DFT results

Task: estimate the TASK result for CrRbS2O8 (P-3).
Answer: largest atomic spin magnetic moment 3.030 Bohr magnetons

Task: estimate the r2SCAN+D3(BJ) result for Ta8SeS3 (I4mm).
Answer: lattice parameter a 4.697 angstrom, cell parameter along the c axis 18.86 angstrom, theoretical density 12.95 g cm⁻³, ⟨d_NN⟩ 2.601 angstrom, shortest center-to-vertex distance in the Se coordination polyhedron 2.648 angstrom and longest Se–neighbour distance in the first coordination sphere 3.329 angstrom

Task: estimate the MS1 result for Al5InP2As4 (P3m1).
Answer: theoretical minimum direct band gap 1.649 eV

Task: estimate the HISS result for Mo4AuGeC2 (P-6m2).
Answer: average volume per atom 13.3 Å³/atom